Computed values

bixbyite In2O3 [Ia-3], N on O's site, charge +2, spin 1/2, about C1 symmetry, nucleus: In with 5 O at 2.09 to 2.21 Å and 1 N at 2.32 Å, 2.32 Å from the atom with the most spin
functional: r²SCAN on HSE06 geometries
quadrupole coupling eQVzz/h of ¹¹⁵In: 261 MHz
net spin on the atom (in its Voronoi cell): 0.011 electrons

gas-phase protolysis Si(CH3)3(N(CH3)2) + CH3SH → Si(CH3)2(N(CH3)2)(SCH3) + CH4
functional: PW6B95-D3(BJ)//ωB97X-D3(BJ)
reaction enthalpy at 298 K: -77.5 kJ/mol

SiH2Cl2 adsorbed on Si-terminated MnP-type RhSi(011) (axes b < a < c) precovered with 4.4 CH2CHCH2 per nm², lateral cell area: 1.58 nm²
functional: r²SCAN+rVV10//rev-vdW-DF2
remark: the same calculation in rev-vdW-DF2 missed its lab check on clean surfaces
adsorption energy (negative if bound): -0.38 eV

the reactant complex of the gas-phase silylation Hf(N(CH3)2)4 + SiH2Cl2 → Hf(N(CH3)2)3(SiHCl2) + HN(CH3)2, singlet
functional: PBE0-D3(BJ)//ωB97X-D3(BJ)
remark: not checked against measurements
enthalpy at 298 K relative to the separated reactants: -55.5 kJ/mol

wurtzite GaN, beryllium interstitial defect neighboring iron incorporated on the gallium sublattice (Be(i)–Fe(Ga)), charge 0, Cs symmetry, local vibrational mode: the highest of 4 found about its light atoms
functional: DFT-r2SCAN
harmonic wavenumber: 993 cm-1

wurtzite AlN [P63mc], Ge on Al's site next to Mg on Al's site, charge +1, spin 1/2, about Cs symmetry, nucleus: Al with 4 N at 1.89 Å, 2.86 Å from the atom with the most spin
functional: DFT-HSE06
remark: the isotropic part lacks core polarization
isotropic ²⁷Al hyperfine coupling a: 9.19 MHz
axial ²⁷Al hyperfine coupling b (A∥ = a + 2b): 0.43 MHz

CF2 adsorbed on amorphous Ta2O5 with 4.7 OH per nm², coverage 0.79 per nm², reacted: CHF2 (with H from the surface, on O)
functional: r²SCAN+rVV10
remark: not checked against measurements; one small patch, and a learned potential made the glass; the surface is metastable, as it has a lower form; other products may be lower
reactive adsorption energy from the gas (negative if exothermic): -3.43 eV

cubic zinc-blende AlN with 8.33% of the cations substituted by In and 8.33% by La, unstressed, disorder represented by a single Al40In4La4N48 quasirandom cell
functional: r²SCAN+rVV10
effective coordination number of Al: 4.0
mean bond length of Al: 1.908 Å
effective coordination number of La: 4.0
mean bond length of La: 2.310 Å
effective coordination number of In: 4.0
mean bond length of In: 2.136 Å

reaction Co(CH3CH(CH2)CH3)(tmeda)Cl* → Co(tmeda)Cl* + CH3CH(CH2)CH3* on Al/Co-terminated CoAl(110), tmeda: tetramethylethylenediamine
functional: harmonic transition-state theory on optB88-vdW//rev-vdW-DF2
remark: the same calculation in rev-vdW-DF2 missed its lab check on barriers; a bond is so stretched that an adsorbate may be little more than its pieces; no saddle was found on the path; further bonds break past the saddle
log10 of the forward rate constant in s⁻¹ (200 °C): 11.9
log10 of the forward rate constant in s⁻¹ (300 °C): 12.1
log10 of the forward rate constant in s⁻¹ (400 °C): 12.3

the reaction Rh(acac)(cod)* + O* → Rh(cod)* + CH3C(O)2CHC(CH3)O* on Rh(100), acac: acetylacetonate, cod: 1,5-cyclooctadiene
functional: r²SCAN+rVV10//rev-vdW-DF2
remark: the same calculation in rev-vdW-DF2 missed its lab check; only an estimate, as no saddle converged
activation barrier from the separately adsorbed reactants: 0.93 eV

TiSi2 [Fddd], Sc migration by the vacancy mechanism, on Ti's site, paired with a vacancy of Ti, axes a < b < c
functional: PBEsol on r²SCAN geometries
remark: not checked against measurements
solute-vacancy binding energy (positive if they attract): 0.10 eV

antipolar orthorhombic (Pbca) HfO2 with La on 6.25% of the cation sites and H on 3.12% of the anion sites, stress-free, one quasi-random Hf30La2O62H2 cell
functional: r²SCAN+rVV10
remark: not checked against measurements
shortest edge of the pseudocubic cell: 5.024 Å
middle edge of the pseudocubic cell: 5.084 Å
longest edge of the pseudocubic cell: 5.243 Å

interstitial Pd in amorphous NbN, largest interstitial voids as initial sites, relaxed, arithmetic mean over sites
functional: PBEsol on r²SCAN geometries
remark: the same calculation in r2SCAN missed its lab check; a learned potential made the glass; the glass settled further at some sites; single hops understate the barrier to diffusion
barrier of the easiest single hop: 2.33 eV
solution energy at the easiest hop's saddle (against bulk Pd): 2.68 eV

clean NiSi(010) surface (indexed in Pnma with b as the shortest axis), Cl atom (bonded to Ge, and to Ni of the surface; one of 2 alike) of intact adsorbed GeCl4, adsorption density 0.89 nm⁻²
functional: PBEsol ΔSCF on r²SCAN+rVV10 geometries
remark: its lab check passed, but had no case like this; the thin slab distorts; the surface is metastable, as it has a lower form; partly dissociated, with a bond stretched by over 18%; at best metastable, as a reacted form is lower
core-level Cl 2p3/2 binding energy (from the Fermi level, calibrated to one measured line): 197.99 eV

hydrogen-terminated silicon (110) with one Si-H bond per top-layer atom, etch step (*Si)SiCl3 → *SiCl + SiCl2(g) (SiCl2 leaving; once the site has reacted with 2 HCl), 1.25 nm² slab model
functional: r²SCAN+rVV10
remark: not checked against measurements; may include the relief of strain in an etched pit; other bonds change too
reaction energy (to the adsorbed products, before desorption): -0.66 eV

single F atom, free-standing graphene, 21.8° tilt grain boundary of 5- and 7-rings
functional: RPBE-D3(0) on r²SCAN+rVV10 geometries
remark: barely checked against measurements
binding energy (at its deepest site, against the free atom, positive if bound): 2.22 eV
energy relative to ½ F2 (at its deepest site): -1.24 eV
energy relative to an adatom on the pristine sheet (at its deepest site): -0.68 eV

normal near-interface Si-O bond in the o-HfO2(100) on a-SiO2 system, 0.6 Å into the amorphous SiO2 from interface 1, total charge 0, reaction: Si-O + H2 → Si-H + H-O
functional: r²SCAN + harmonic transition-state theory
remark: one path at one site in one model; may include a change elsewhere in the stack; only H's modes are counted; no tunnelling; not checked against measurements
kinetic isotope effect on the forward rate, hydrogen over deuterium (at 125 °C): 0.8
kinetic isotope effect on the forward rate, hydrogen over deuterium (at 400 °C): 1.2
kinetic isotope effect on the reverse rate, hydrogen over deuterium (at 125 °C): 2.2
kinetic isotope effect on the reverse rate, hydrogen over deuterium (at 400 °C): 1.6

a-InGaZnO (In:Ga:Zn = 4:2:3), In atom (bonded to 5 O; 3.07 Å from the defect) at an O vacancy with one H 2.8 Å away (charge -1; as H on metal; the missing O was bonded to 3 In; the metals nearest to the vacant site are In at 1.9 Å, In at 2.0 Å, In at 2.5 Å, In at 3.1 Å and In at 3.2 Å)
functional: HSE06 on r²SCAN geometries
remark: such values missed their lab check, which had only other elements; a learned potential made the glass; metals trap two of the electrons, and in HSE06 such forms are almost never as stable as charge +1
quadrupole coupling C_Q of ¹¹⁵In: -236 MHz

CH2 adsorbed on Si-terminated NbSi2(10-12) precovered with 11.7 Si per nm², 1.53 nm² cell
functional: r²SCAN+rVV10//rev-vdW-DF2
remark: the same calculation in rev-vdW-DF2 missed its lab check on clean surfaces; the layer has a lower arrangement that the search missed
formation energy (against CH4(g) and H2(g)): -0.06 eV
change in adsorption energy from the clean surface (positive if weaker): -0.49 eV

S diffusion along the coincidence interface of Cu(111) with N-terminated wurtzite AlN(000-1), matched at 13:9 surface cells, rotated by 13.9°, AlN strained by -2.2% and -2.2%
functional: DFT-PBEsol
remark: the same calculation in r2SCAN missed its lab check; an idealized interface; the cell's two interfaces act on each other across the thin layer
activation energy including any defect formation (along [-101]): 0.54 eV
activation energy including any defect formation (along [1-21]): 0.54 eV
activation energy in the easiest direction minus the bulk's: -1.08 eV
activation energy in the easiest direction minus the bulk's, plus the segregation energy: -1.76 eV

OsAl [Pm-3m], Ca migration by the vacancy mechanism, on Os's site, paired with a vacancy of Os
functional: PBEsol on r²SCAN geometries
remark: not checked against measurements
solute-vacancy binding energy (positive if they attract): 0.37 eV

amorphous indium zinc oxide with an atomic In:Zn ratio of 1:3, O atom (neighbours Zn at 1.87 Å (which has 3 O), Zn at 2.02 Å (4 O), Zn at 2.08 Å (4 O), In at 2.26 Å (5 O); 1.49 Å from the defect) at an O vacancy (charge +2; the missing O was bonded to 1 In and 3 Zn; nearest metals Zn at 2.1 Å, Zn at 2.1 Å, In at 2.5 Å, Zn at 2.8 Å and In at 3.3 Å)
functional: HSE06 ΔSCF on r²SCAN geometries
remark: not checked against measurements; a learned potential made the glass; without the cell's charged background, about 0.2 eV higher per unit of positive charge
core-level O 1s binding-energy shift (relative to its element's mean in the defect-free film): 1.11 eV

Au [Fm-3m], Zr on Au's site
functional: DFT-r2SCAN
remark: the same calculation in PBEsol missed its lab check
isotropic principal value of the elastic dipole (positive if it expands the crystal): 3.5 eV

rutile GeO2 [P4_2/mnm], cadmium incorporated on the germanium sublattice (CdGe), charge 0, spin 1, about D2h symmetry, nucleus: Ge with 6 O at 1.84 to 1.93 Å, 2.94 Å from the atom with the most spin, mean of 2 alike
functional: DD-PBE0 on HSE06 geometries
quadrupole coupling eQVzz/h of ⁷³Ge: -27.0 MHz
net spin on the atom (in its Voronoi cell): -0.004 electrons